Relaxed structures from a DFT study of these cases:
- a 2-atom Bi cluster on a free monolayer of MoS2, with one top S in 16 missing
- a single Bi adatom on a free monolayer of MoS2, with one top S in 16 missing
- a 3-atom Bi cluster on a free monolayer of MoS2, with one top S in 16 missing
- a 4-atom Bi cluster on a free monolayer of MoS2, with one top S in 16 missing
- a 5-atom Bi cluster on a free monolayer of MoS2, with one top S in 16 missing
- a 6-atom Bi cluster on a free monolayer of MoS2, with one top S in 16 missing

They can include metastable forms and reference structures, such as a clean host or a free molecule. Learned potentials proposed many of the starting structures, and made any amorphous part.

A slab (BiMo16S31, net moment 1 μB), relaxed in r2SCAN+rVV10 with the first atom held:
48
Lattice="12.6927 0 0 -6.3464 10.9922 0 0 0 21.7" pbc="T T F"
S 1.587 0.916 2.052
S 3.167 3.651 2.05
S 4.746 6.386 2.047
S 4.766 0.901 2.061
S 7.939 0.899 2.071
S 11.105 0.896 2.063
S 6.351 3.648 2.064
S 9.512 3.647 2.072
S -0.011 3.65 2.062
S -1.601 6.401 2.074
S 1.575 6.399 2.057
S 7.926 6.403 2.075
S -3.176 9.144 2.072
S -0.003 9.148 2.065
S 3.169 9.145 2.054
S 6.354 9.143 2.11
Mo 0.013 1.818 3.619
Mo 3.176 1.827 3.607
Mo 6.348 1.817 3.62
Mo 9.523 1.814 3.628
Mo -1.593 4.566 3.624
Mo 1.581 4.566 3.61
Mo 4.751 4.559 3.608
Mo 7.928 4.566 3.626
Mo -3.181 7.322 3.633
Mo -0.006 7.315 3.62
Mo 3.172 7.301 3.613
Mo 6.299 7.293 3.618
Mo 4.755 10.046 3.602
Mo -4.749 10.104 3.624
Mo -1.585 10.065 3.62
Mo 1.587 10.057 3.622
S 1.597 0.931 5.184
S 4.759 0.907 5.169
S 7.933 0.898 5.177
S 11.131 0.883 5.172
S 6.339 3.647 5.172
S 9.518 3.649 5.182
S -0.001 3.653 5.171
S 3.167 3.651 5.166
S -1.589 6.398 5.178
S 1.58 6.393 5.168
S 4.731 6.379 5.181
S 7.913 6.414 5.181
S -0.002 9.144 5.177
S 3.183 9.125 5.172
S -3.179 9.156 5.184
Bi 6.381 9.137 5.821

A slab (BiMo16S31, net moment 1 μB), relaxed in PBEsol with the first atom held:
48
Lattice="12.6927 0 0 -6.3464 10.9922 0 0 0 21.7" pbc="T T F"
S 1.587 0.916 2.052
S 3.167 3.654 2.047
S 4.747 6.389 2.045
S 4.765 0.904 2.06
S 7.938 0.902 2.07
S 11.103 0.899 2.064
S 6.35 3.65 2.063
S 9.511 3.649 2.07
S -0.011 3.651 2.061
S -1.602 6.404 2.072
S 1.576 6.402 2.056
S 7.925 6.405 2.074
S -3.177 9.149 2.07
S 6.353 9.146 2.107
S -0.004 9.151 2.063
S 3.167 9.15 2.054
Mo 0.012 1.82 3.611
Mo 3.175 1.829 3.598
Mo 6.347 1.819 3.611
Mo 9.521 1.818 3.62
Mo -1.593 4.569 3.614
Mo 1.581 4.568 3.6
Mo 4.75 4.562 3.599
Mo 7.928 4.567 3.617
Mo -3.181 7.325 3.624
Mo -0.006 7.317 3.609
Mo 3.172 7.306 3.603
Mo 6.303 7.295 3.607
Mo -4.75 10.102 3.614
Mo -1.584 10.068 3.611
Mo 1.584 10.059 3.614
Mo 4.752 10.05 3.595
S 3.166 3.655 5.149
S 1.581 6.396 5.15
S 1.594 0.931 5.166
S 4.758 0.91 5.152
S 7.93 0.902 5.159
S 11.129 0.888 5.154
S 0 3.656 5.154
S 6.337 3.651 5.154
S 9.518 3.654 5.165
S -1.588 6.4 5.16
S 4.731 6.384 5.162
S 7.913 6.416 5.162
S -0.003 9.145 5.16
S 3.18 9.127 5.155
S -3.179 9.158 5.166
Bi 6.374 9.142 5.801

A slab (BiMo16S31, net moment 1 μB), relaxed in rev-vdW-DF2 with the first atom held:
48
Lattice="12.6927 0 0 -6.3464 10.9922 0 0 0 21.7" pbc="T T F"
S 1.587 0.916 2.052
S 3.167 3.656 2.047
S 4.749 6.393 2.046
S 4.766 0.905 2.058
S 7.939 0.903 2.068
S 11.106 0.899 2.065
S -0.01 3.653 2.06
S 6.351 3.652 2.061
S 9.513 3.651 2.069
S -1.601 6.406 2.071
S 1.577 6.404 2.055
S 7.925 6.408 2.074
S 6.354 9.147 2.107
S -3.178 9.15 2.07
S -0.002 9.152 2.062
S 3.17 9.151 2.055
Mo 0.013 1.822 3.63
Mo 3.176 1.831 3.616
Mo 6.348 1.821 3.628
Mo 9.523 1.819 3.637
Mo -1.592 4.571 3.633
Mo 1.582 4.57 3.619
Mo 4.751 4.564 3.617
Mo 7.929 4.569 3.635
Mo -3.181 7.327 3.643
Mo -0.005 7.318 3.628
Mo 3.172 7.307 3.624
Mo 6.301 7.3 3.63
Mo 4.758 10.049 3.616
Mo -4.752 10.104 3.637
Mo -1.584 10.069 3.628
Mo 1.586 10.061 3.631
S 1.597 0.935 5.205
S 4.759 0.911 5.189
S 7.932 0.903 5.197
S 11.129 0.89 5.193
S 0 3.658 5.192
S 3.167 3.656 5.186
S 6.338 3.652 5.192
S 9.519 3.654 5.202
S -1.588 6.402 5.198
S 1.58 6.397 5.189
S 4.731 6.383 5.202
S 7.915 6.416 5.201
S -0.002 9.147 5.197
S 3.179 9.129 5.194
S -3.176 9.16 5.205
Bi 6.373 9.143 5.856

A slab (Bi2Mo16S31, net moment 2 μB), relaxed in r2SCAN+rVV10 with the first atom held:
49
Lattice="12.6927 0 0 -6.3464 10.9922 0 0 0 21.7" pbc="T T F"
S 1.587 0.916 2.052
S 4.761 0.912 2.025
S 7.94 0.911 2.027
S 0.003 3.653 2.041
S 3.17 3.668 2.025
S 6.348 3.665 2.023
S 9.532 3.663 2.024
S -1.584 6.41 2.038
S 1.595 6.413 2.04
S 4.756 6.413 2.045
S 7.946 6.413 2.043
S -3.167 9.152 2.049
S 0.006 9.153 2.029
S 11.11 0.905 2.06
S 3.181 9.16 2.058
S 6.345 9.166 2.183
Mo 0.005 1.833 3.614
Mo 3.184 1.842 3.586
Mo 6.351 1.829 3.575
Mo 9.517 1.841 3.589
Mo -1.58 4.577 3.592
Mo 1.59 4.577 3.591
Mo 4.758 4.571 3.586
Mo 7.945 4.567 3.579
Mo -3.157 7.32 3.608
Mo 0.006 7.323 3.592
Mo 3.171 7.322 3.613
Mo 6.352 7.264 3.62
Mo -4.691 10.1 3.634
Mo -1.57 10.072 3.588
Mo 1.579 10.073 3.592
Mo 4.702 10.099 3.656
S 4.773 0.92 5.137
S 7.925 0.922 5.14
S 3.177 3.665 5.146
S 6.352 3.653 5.133
S 9.521 3.666 5.145
S 0.002 9.155 5.148
S 1.618 0.956 5.17
S 11.081 0.964 5.175
S 0.005 3.672 5.155
S -1.571 6.403 5.154
S 1.58 6.402 5.154
S 4.745 6.376 5.168
S 7.958 6.372 5.158
S -3.119 9.153 5.173
S 3.118 9.15 5.181
Bi 6.355 9.171 5.68
Bi 7.137 8.136 8.26

A slab (Bi2Mo16S31, net moment 2 μB), relaxed in r2SCAN+rVV10 with the first atom held:
49
Lattice="12.6927 0 0 -6.3464 10.9922 0 0 0 21.7" pbc="T T F"
S 1.587 0.916 2.052
S 4.769 0.911 2.03
S 7.947 0.911 2.037
S 0.011 3.657 2.048
S 3.176 3.666 2.031
S 6.357 3.663 2.036
S 9.534 3.662 2.04
S -1.579 6.411 2.048
S 1.607 6.415 2.049
S 0.013 9.149 2.031
S 11.119 0.915 2.064
S 4.776 6.412 2.067
S 7.945 6.41 2.064
S -3.165 9.145 2.053
S 3.189 9.159 2.068
S 6.347 9.151 2.193
Mo 0.011 1.839 3.621
Mo 3.188 1.837 3.589
Mo 6.358 1.827 3.586
Mo 9.527 1.838 3.602
Mo -1.572 4.578 3.6
Mo 1.598 4.579 3.599
Mo 4.765 4.562 3.597
Mo 7.951 4.565 3.601
Mo -3.154 7.317 3.62
Mo 0.014 7.323 3.6
Mo 3.183 7.322 3.624
Mo -4.702 10.1 3.629
Mo -1.565 10.069 3.588
Mo 1.583 10.072 3.596
Mo 6.374 7.255 3.658
Mo 4.721 10.121 3.656
S 4.776 0.914 5.141
S 7.932 0.917 5.149
S 6.356 3.646 5.149
S 1.619 0.947 5.17
S 11.097 0.966 5.192
S 0.012 3.676 5.163
S 3.179 3.655 5.153
S 9.533 3.662 5.158
S -1.563 6.403 5.163
S 1.59 6.404 5.164
S 4.746 6.356 5.18
S 7.979 6.363 5.192
S -3.124 9.16 5.168
S 0.005 9.156 5.153
S 3.131 9.161 5.18
Bi 6.331 9.143 5.701
Bi -5.117 9.848 8.214

A slab (Bi2Mo16S31), relaxed in r2SCAN+rVV10 with the first atom held:
49
Lattice="12.6927 0 0 -6.3464 10.9922 0 0 0 21.7" pbc="T T F"
S 1.587 0.916 2.052
S 4.756 0.915 2.047
S 7.925 0.914 2.049
S -0.013 3.672 2.043
S 3.166 3.67 2.047
S 1.573 6.414 2.049
S -0.006 9.158 2.047
S 11.103 0.895 2.094
S 6.339 3.667 2.056
S 9.505 3.669 2.053
S -1.617 6.42 2.065
S 4.761 6.417 2.075
S 7.899 6.43 2.094
S -3.191 9.158 2.081
S 3.175 9.153 2.056
S 6.348 9.154 2.178
Mo 3.171 1.84 3.602
Mo 6.338 1.83 3.606
Mo 9.484 1.844 3.612
Mo 0.031 1.85 3.601
Mo -1.599 4.58 3.61
Mo 1.572 4.583 3.603
Mo 4.746 4.575 3.615
Mo 7.922 4.573 3.618
Mo -3.188 7.333 3.641
Mo -0.013 7.327 3.607
Mo 3.153 7.32 3.617
Mo -1.582 10.079 3.605
Mo 1.58 10.071 3.606
Mo 6.291 7.305 3.676
Mo 4.717 10.031 3.652
Mo -4.74 10.131 3.65
S 11.099 0.923 5.129
S 4.755 0.919 5.158
S 7.916 0.912 5.166
S 1.593 0.968 5.188
S -0.007 3.67 5.162
S 3.157 3.665 5.161
S 6.333 3.654 5.168
S 9.509 3.667 5.171
S -1.59 6.408 5.173
S 1.562 6.405 5.164
S 4.703 6.382 5.202
S 7.925 6.383 5.186
S 3.139 9.134 5.183
S -3.149 9.177 5.185
S -0.003 9.157 5.162
Bi 6.435 9.13 5.911
Bi 11.467 0.264 7.543

A slab (Bi2Mo16S31, net moment 2 μB), relaxed in r2SCAN+rVV10 with the first atom held:
49
Lattice="12.6927 0 0 -6.3464 10.9922 0 0 0 21.7" pbc="T T F"
S 1.587 0.916 2.052
S 4.763 0.911 2.029
S 7.939 0.911 2.03
S 0.005 3.654 2.043
S 3.173 3.663 2.029
S 6.351 3.662 2.029
S 9.53 3.663 2.029
S -1.587 6.411 2.043
S 1.597 6.412 2.043
S 0.005 9.15 2.029
S 11.114 0.915 2.054
S 4.759 6.41 2.053
S 7.944 6.41 2.052
S -3.167 9.15 2.052
S 3.176 9.152 2.054
S 6.35 9.157 2.187
Mo 0.005 1.835 3.615
Mo 3.182 1.84 3.588
Mo 6.351 1.828 3.582
Mo 9.519 1.84 3.589
Mo -1.581 4.577 3.594
Mo 1.59 4.577 3.593
Mo 4.757 4.566 3.588
Mo 7.945 4.566 3.588
Mo -3.162 7.32 3.615
Mo 0.005 7.323 3.594
Mo 3.171 7.321 3.615
Mo 6.352 7.251 3.635
Mo -4.691 10.108 3.635
Mo -1.57 10.071 3.588
Mo 1.578 10.071 3.589
Mo 4.701 10.109 3.638
S 4.772 0.917 5.138
S 7.928 0.917 5.139
S 3.177 3.661 5.147
S 6.351 3.651 5.139
S 9.525 3.662 5.147
S 0.004 9.155 5.147
S 1.617 0.955 5.173
S 11.085 0.957 5.174
S 0.005 3.673 5.155
S -1.571 6.402 5.155
S 1.58 6.402 5.155
S 4.74 6.365 5.173
S 7.963 6.365 5.173
S -3.118 9.156 5.173
S 3.126 9.156 5.175
Bi 6.351 9.156 5.649
Bi 6.449 9.087 8.497

A slab (Bi2Mo16S31, net moment 2 μB), relaxed in r2SCAN+rVV10 with the first atom held:
49
Lattice="12.6927 0 0 -6.3464 10.9922 0 0 0 21.7" pbc="T T F"
S 1.587 0.916 2.052
S 4.766 0.911 2.028
S 7.944 0.91 2.033
S 0.009 3.651 2.046
S 3.176 3.663 2.029
S 6.354 3.662 2.029
S 9.536 3.66 2.032
S -1.577 6.407 2.044
S 1.603 6.412 2.046
S -3.161 9.146 2.049
S 0.013 9.149 2.031
S 11.116 0.904 2.065
S 4.762 6.412 2.054
S 7.952 6.409 2.05
S 3.19 9.159 2.066
S 6.347 9.159 2.184
Mo 0.008 1.833 3.618
Mo 3.185 1.838 3.587
Mo 6.354 1.828 3.581
Mo 9.521 1.838 3.595
Mo -1.575 4.575 3.597
Mo 1.596 4.576 3.595
Mo 4.761 4.567 3.587
Mo 7.949 4.565 3.587
Mo -3.152 7.316 3.612
Mo 0.011 7.322 3.596
Mo 3.178 7.322 3.619
Mo 6.361 7.259 3.63
Mo -4.694 10.099 3.627
Mo -1.565 10.071 3.585
Mo 1.582 10.073 3.595
Mo 4.714 10.106 3.661
S 4.774 0.916 5.137
S 7.928 0.919 5.144
S 3.182 3.659 5.147
S 6.353 3.651 5.138
S 9.527 3.663 5.149
S 0.005 9.155 5.148
S 1.619 0.943 5.171
S 11.088 0.964 5.181
S 0.011 3.671 5.158
S -1.565 6.401 5.158
S 1.587 6.4 5.158
S 4.752 6.369 5.172
S 7.968 6.367 5.169
S -3.118 9.154 5.165
S 3.123 9.154 5.18
Bi 6.355 9.152 5.685
Bi 7.625 8.54 8.21

A slab (Bi2Mo16S31), relaxed in PBEsol with the first atom held:
49
Lattice="12.6927 0 0 -6.3464 10.9922 0 0 0 21.7" pbc="T T F"
S 1.587 0.916 2.052
S 4.752 0.917 2.048
S 7.919 0.914 2.049
S -0.016 3.675 2.041
S 3.161 3.67 2.047
S 1.57 6.416 2.049
S -0.008 9.159 2.047
S 11.098 0.895 2.093
S 6.334 3.667 2.055
S 9.501 3.671 2.051
S -1.622 6.423 2.064
S 4.757 6.416 2.073
S 7.892 6.431 2.094
S -3.195 9.161 2.082
S 3.171 9.156 2.056
S 6.344 9.153 2.172
Mo 3.167 1.841 3.597
Mo 6.333 1.83 3.599
Mo 9.478 1.845 3.603
Mo 0.03 1.853 3.59
Mo -1.603 4.581 3.6
Mo 1.568 4.585 3.594
Mo 4.741 4.574 3.606
Mo 7.918 4.573 3.608
Mo -3.192 7.335 3.633
Mo -0.017 7.329 3.598
Mo 3.151 7.322 3.609
Mo 4.715 10.033 3.642
Mo -4.744 10.132 3.64
Mo -1.584 10.08 3.597
Mo 1.577 10.072 3.599
Mo 6.287 7.302 3.665
S 4.751 0.919 5.143
S 11.098 0.927 5.104
S -0.011 3.671 5.144
S 3.152 3.667 5.146
S 1.559 6.407 5.148
S -0.006 9.158 5.148
S 7.912 0.914 5.151
S 1.582 0.969 5.176
S 6.328 3.656 5.15
S 9.505 3.67 5.153
S -1.593 6.409 5.156
S 4.696 6.38 5.184
S 7.921 6.383 5.169
S 3.139 9.138 5.171
S -3.152 9.18 5.168
Bi 6.446 9.116 5.884
Bi 11.474 0.239 7.496

A slab (Bi2Mo16S31), relaxed in rev-vdW-DF2 with the first atom held:
49
Lattice="12.6927 0 0 -6.3464 10.9922 0 0 0 21.7" pbc="T T F"
S 1.587 0.916 2.052
S 4.755 0.917 2.047
S 7.923 0.914 2.048
S -0.015 3.674 2.041
S 3.163 3.67 2.047
S 9.504 3.671 2.05
S 1.572 6.416 2.049
S -0.007 9.16 2.048
S 11.104 0.891 2.093
S 6.337 3.668 2.055
S -1.62 6.423 2.065
S 4.758 6.418 2.071
S 7.896 6.434 2.093
S -3.193 9.161 2.083
S 3.176 9.156 2.055
S 6.349 9.156 2.171
Mo 3.17 1.841 3.615
Mo 6.337 1.831 3.618
Mo 9.482 1.845 3.62
Mo 0.032 1.851 3.611
Mo -1.601 4.581 3.62
Mo 1.57 4.585 3.613
Mo 4.744 4.577 3.625
Mo 7.921 4.575 3.626
Mo -0.015 7.329 3.618
Mo 3.153 7.321 3.629
Mo -1.582 10.082 3.617
Mo 1.581 10.072 3.617
Mo -3.19 7.336 3.652
Mo 6.283 7.31 3.681
Mo 4.721 10.025 3.663
Mo -4.745 10.133 3.662
S 11.098 0.922 5.142
S 4.754 0.921 5.182
S 7.916 0.915 5.189
S 1.588 0.971 5.215
S -0.009 3.672 5.184
S 3.155 3.667 5.184
S 6.332 3.657 5.189
S 9.507 3.669 5.191
S -1.592 6.409 5.195
S 1.56 6.406 5.187
S 4.7 6.383 5.224
S 7.919 6.387 5.204
S 3.142 9.135 5.209
S -3.151 9.18 5.207
S -0.003 9.159 5.186
Bi 6.448 9.119 5.967
Bi 11.448 0.294 7.583

A slab (Bi2Mo16S31, net moment 2 μB), relaxed in PBEsol with the first atom held:
49
Lattice="12.6927 0 0 -6.3464 10.9922 0 0 0 21.7" pbc="T T F"
S 1.587 0.916 2.052
S 4.762 0.914 2.026
S 7.939 0.914 2.026
S 0.004 3.655 2.041
S 3.172 3.666 2.025
S 6.35 3.665 2.026
S 9.529 3.666 2.026
S -1.589 6.415 2.04
S 1.598 6.415 2.041
S 0.004 9.153 2.026
S 11.113 0.916 2.053
S 4.761 6.414 2.052
S 7.94 6.414 2.051
S -3.17 9.156 2.052
S 3.178 9.156 2.053
S 6.35 9.16 2.189
Mo 0.004 1.837 3.606
Mo 3.183 1.843 3.577
Mo 6.35 1.831 3.57
Mo 9.518 1.843 3.578
Mo -1.581 4.58 3.582
Mo 1.59 4.58 3.582
Mo 4.756 4.569 3.577
Mo 7.944 4.569 3.577
Mo -3.163 7.324 3.605
Mo 0.004 7.326 3.582
Mo 3.172 7.324 3.605
Mo 6.351 7.255 3.628
Mo -4.693 10.111 3.628
Mo -1.57 10.074 3.577
Mo 1.577 10.075 3.578
Mo 4.701 10.112 3.63
S 4.772 0.92 5.119
S 7.928 0.92 5.12
S 0.004 3.677 5.136
S 3.176 3.664 5.128
S 6.35 3.653 5.119
S 9.525 3.664 5.128
S -1.571 6.404 5.136
S 1.579 6.404 5.136
S 0.004 9.157 5.128
S 1.617 0.961 5.156
S 11.084 0.962 5.156
S 4.738 6.366 5.155
S 7.963 6.366 5.156
S -3.116 9.159 5.156
S 3.123 9.159 5.156
Bi 6.35 9.159 5.654
Bi 6.427 9.106 8.479

A slab (Bi2Mo16S31, net moment 2 μB), relaxed in rev-vdW-DF2 with the first atom held:
49
Lattice="12.6927 0 0 -6.3464 10.9922 0 0 0 21.7" pbc="T T F"
S 1.587 0.916 2.052
S 4.761 0.914 2.027
S 7.941 0.915 2.028
S 0.004 3.659 2.041
S 3.173 3.669 2.027
S 6.349 3.67 2.028
S 9.528 3.667 2.028
S -1.589 6.417 2.041
S 1.596 6.417 2.041
S 0.004 9.156 2.028
S 11.111 0.918 2.053
S 4.761 6.415 2.052
S 7.941 6.416 2.052
S -3.17 9.157 2.053
S 3.177 9.159 2.053
S 6.349 9.163 2.178
Mo 0.004 1.839 3.623
Mo 3.182 1.844 3.598
Mo 6.35 1.833 3.589
Mo 9.518 1.844 3.601
Mo -1.582 4.582 3.602
Mo 1.59 4.582 3.602
Mo 4.757 4.571 3.6
Mo 7.943 4.572 3.599
Mo -3.164 7.326 3.625
Mo 0.004 7.328 3.603
Mo 3.172 7.327 3.623
Mo 6.351 7.265 3.644
Mo -4.699 10.109 3.647
Mo -1.571 10.076 3.6
Mo 1.578 10.077 3.6
Mo 4.707 10.11 3.648
S 4.772 0.923 5.16
S 7.926 0.923 5.161
S 1.614 0.96 5.194
S 11.087 0.962 5.195
S 0.004 3.677 5.175
S 3.174 3.665 5.169
S 6.351 3.654 5.16
S 9.525 3.668 5.169
S -1.571 6.406 5.176
S 1.58 6.407 5.176
S 4.739 6.373 5.194
S 7.961 6.371 5.194
S -3.12 9.16 5.195
S 0.003 9.158 5.17
S 3.127 9.16 5.195
Bi 6.349 9.161 5.707
Bi 6.438 9.1 8.559

A slab (Bi3Mo16S31, net moment 1 μB), relaxed in r2SCAN+rVV10 with the first atom held:
50
Lattice="12.6927 0 0 -6.3464 10.9922 0 0 0 21.7" pbc="T T F"
S 1.587 0.916 2.052
S 4.749 0.914 2.084
S 7.921 0.913 2.084
S 11.09 0.9 2.058
S -0.016 3.665 2.076
S 3.16 3.663 2.079
S 6.334 3.66 2.085
S 9.502 3.66 2.082
S -1.615 6.418 2.089
S 1.568 6.409 2.075
S 4.754 6.398 2.055
S 7.906 6.414 2.082
S 6.352 9.147 2.08
S -3.193 9.164 2.078
S -0.013 9.161 2.08
S 3.168 9.167 2.057
Mo -0.001 1.819 3.617
Mo 3.157 1.832 3.633
Mo 6.332 1.83 3.642
Mo 9.506 1.824 3.634
Mo -1.605 4.577 3.636
Mo 1.573 4.577 3.633
Mo 4.743 4.579 3.635
Mo 7.915 4.575 3.637
Mo -3.206 7.337 3.642
Mo -0.016 7.33 3.636
Mo 3.174 7.32 3.617
Mo 6.282 7.33 3.612
Mo 4.782 10.049 3.591
Mo -4.795 10.116 3.604
Mo -1.599 10.078 3.635
Mo 1.578 10.076 3.634
S 11.123 0.861 5.141
S 3.218 9.156 5.143
S 1.555 0.912 5.194
S 4.743 0.915 5.193
S 7.923 0.911 5.195
S -0.016 3.653 5.182
S 3.156 3.663 5.191
S 6.33 3.663 5.194
S 9.508 3.658 5.193
S -1.609 6.415 5.189
S 1.578 6.415 5.183
S 4.735 6.426 5.197
S 7.88 6.431 5.174
S -3.225 9.181 5.173
S -0.01 9.158 5.192
Bi 6.608 8.988 6.862
Bi 11.723 0.381 8.034
Bi 3.93 8.881 8.043

A slab (Bi3Mo16S31, net moment 1 μB), relaxed in r2SCAN+rVV10 with the first atom held:
50
Lattice="12.6927 0 0 -6.3464 10.9922 0 0 0 21.7" pbc="T T F"
S 1.587 0.916 2.052
S 4.763 0.926 2.013
S 7.944 0.92 2.01
S 11.124 0.922 2.034
S 0.014 3.658 2.032
S 3.178 3.669 2.024
S 6.352 3.671 2.015
S 9.537 3.669 2.011
S -1.579 6.412 2.026
S 1.602 6.414 2.03
S 4.768 6.423 2.046
S 7.949 6.422 2.041
S 0.013 9.155 2.009
S 3.185 9.156 2.03
S -3.172 9.151 2.058
S 6.36 9.166 2.151
Mo 0.006 1.842 3.605
Mo 3.184 1.844 3.583
Mo 6.356 1.837 3.566
Mo 9.525 1.843 3.57
Mo -1.573 4.58 3.579
Mo 1.595 4.583 3.585
Mo 4.764 4.578 3.58
Mo 7.948 4.57 3.567
Mo -3.15 7.303 3.604
Mo 0.009 7.327 3.578
Mo 3.176 7.329 3.599
Mo 6.359 7.291 3.623
Mo -4.721 10.107 3.641
Mo -1.552 10.088 3.566
Mo 1.589 10.079 3.567
Mo 4.723 10.103 3.605
S 4.781 0.926 5.126
S 7.939 0.922 5.119
S 0.009 3.677 5.144
S 3.183 3.671 5.139
S 6.358 3.659 5.124
S 9.529 3.663 5.13
S -1.556 6.397 5.146
S 1.587 6.411 5.143
S -3.115 9.168 5.113
S 0.017 9.164 5.127
S 3.145 9.165 5.148
S 11.091 0.949 5.151
S 1.607 0.957 5.171
S 4.753 6.395 5.162
S 7.959 6.37 5.15
Bi 6.319 9.174 5.752
Bi -2.574 9.259 7.723
Bi 7.756 7.889 8.234

A slab (Bi3Mo16S31, net moment 1 μB), relaxed in r2SCAN+rVV10 with the first atom held:
50
Lattice="12.6927 0 0 -6.3464 10.9922 0 0 0 21.7" pbc="T T F"
S 1.587 0.916 2.052
S 4.756 0.909 2.04
S 7.933 0.91 2.043
S 0 3.669 2.042
S 3.168 3.663 2.039
S 6.345 3.666 2.04
S 9.52 3.664 2.044
S 1.586 6.41 2.048
S 0 9.151 2.047
S 11.113 0.91 2.077
S -1.591 6.411 2.055
S 4.75 6.41 2.055
S 7.938 6.415 2.061
S -3.175 9.149 2.064
S 3.175 9.144 2.064
S 6.343 9.157 2.151
Mo 3.176 1.836 3.597
Mo 6.338 1.832 3.589
Mo 9.502 1.847 3.607
Mo 0.029 1.855 3.607
Mo -1.586 4.577 3.606
Mo 1.583 4.58 3.601
Mo 4.753 4.571 3.597
Mo 7.935 4.573 3.602
Mo -3.167 7.32 3.623
Mo 0.001 7.321 3.607
Mo 3.167 7.307 3.615
Mo 6.338 7.286 3.627
Mo -4.731 10.095 3.632
Mo -1.58 10.072 3.602
Mo 1.581 10.069 3.602
Mo 4.729 10.066 3.647
S 4.76 0.916 5.15
S 7.916 0.917 5.14
S 11.119 0.936 5.112
S 6.34 3.659 5.149
S 1.604 0.939 5.176
S 0.004 3.676 5.164
S 3.172 3.662 5.155
S 9.515 3.672 5.166
S -1.579 6.403 5.167
S 1.577 6.399 5.164
S 4.744 6.384 5.177
S 7.941 6.393 5.174
S 3.152 9.143 5.177
S -3.153 9.156 5.177
S -0.001 9.154 5.162
Bi 6.379 9.128 5.785
Bi 11.291 0.951 7.751
Bi 2.48 10.66 7.958

A slab (Bi3Mo16S31, net moment 1 μB), relaxed in PBEsol with the first atom held:
50
Lattice="12.6927 0 0 -6.3464 10.9922 0 0 0 21.7" pbc="T T F"
S 1.587 0.916 2.052
S 4.752 0.924 2.054
S 7.93 0.921 2.054
S 11.098 0.906 2.052
S -0.011 3.671 2.057
S 3.163 3.675 2.054
S 6.338 3.674 2.055
S 9.511 3.671 2.055
S -1.617 6.433 2.072
S 1.578 6.423 2.057
S 4.765 6.419 2.056
S 7.901 6.435 2.085
S -3.202 9.18 2.082
S -0.006 9.169 2.054
S 3.181 9.177 2.052
S 6.354 9.159 2.131
Mo 0.005 1.831 3.602
Mo 3.165 1.847 3.604
Mo 6.337 1.841 3.6
Mo 9.511 1.837 3.601
Mo -1.599 4.588 3.606
Mo 1.577 4.589 3.602
Mo 4.746 4.586 3.605
Mo 7.924 4.578 3.605
Mo -3.198 7.347 3.632
Mo -0.011 7.34 3.606
Mo 3.179 7.33 3.603
Mo 6.286 7.321 3.635
Mo -4.776 10.137 3.629
Mo -1.584 10.091 3.603
Mo 1.582 10.086 3.601
Mo 4.761 10.076 3.603
S 4.756 0.93 5.149
S 11.112 0.898 5.128
S -0.01 3.671 5.148
S 1.578 6.422 5.148
S 3.194 9.167 5.13
S 7.922 0.926 5.15
S 1.577 0.957 5.18
S 3.16 3.675 5.151
S 6.335 3.665 5.15
S 9.514 3.666 5.152
S -1.595 6.42 5.157
S 4.72 6.405 5.183
S 7.904 6.402 5.156
S -3.174 9.196 5.155
S -0.001 9.169 5.152
Bi 6.621 9.005 6.36
Bi 11.867 0.3 7.923
Bi 4.092 8.812 7.932

A slab (Bi3Mo16S31, net moment 1 μB), relaxed in rev-vdW-DF2 with the first atom held:
50
Lattice="12.6927 0 0 -6.3464 10.9922 0 0 0 21.7" pbc="T T F"
S 1.587 0.916 2.052
S 4.75 0.919 2.078
S 7.923 0.916 2.078
S 11.09 0.902 2.056
S -0.017 3.67 2.07
S 3.16 3.667 2.074
S 6.334 3.665 2.08
S 9.503 3.665 2.077
S -1.619 6.425 2.086
S 1.568 6.415 2.07
S 4.758 6.406 2.057
S 7.899 6.423 2.087
S -3.199 9.174 2.081
S -0.013 9.165 2.076
S 3.171 9.172 2.055
S 6.351 9.152 2.089
Mo 0.001 1.823 3.625
Mo 3.158 1.837 3.64
Mo 6.333 1.834 3.647
Mo 9.508 1.828 3.64
Mo -1.605 4.583 3.643
Mo 1.571 4.583 3.639
Mo 4.744 4.583 3.642
Mo 7.915 4.577 3.644
Mo -0.016 7.334 3.643
Mo 3.175 7.323 3.626
Mo 6.279 7.336 3.635
Mo -4.796 10.122 3.625
Mo -1.597 10.084 3.642
Mo 1.58 10.079 3.64
Mo 4.778 10.055 3.608
Mo -3.209 7.344 3.654
S 1.558 0.924 5.218
S 4.745 0.921 5.211
S 7.923 0.916 5.213
S 11.122 0.87 5.164
S -0.015 3.659 5.2
S 3.154 3.668 5.208
S 6.33 3.665 5.213
S 9.509 3.661 5.211
S -1.609 6.419 5.209
S 1.577 6.419 5.201
S 4.729 6.423 5.223
S 7.883 6.427 5.196
S -3.215 9.189 5.195
S -0.008 9.162 5.21
S 3.213 9.158 5.167
Bi 6.615 8.987 6.751
Bi 11.759 0.377 8.065
Bi 3.955 8.862 8.078
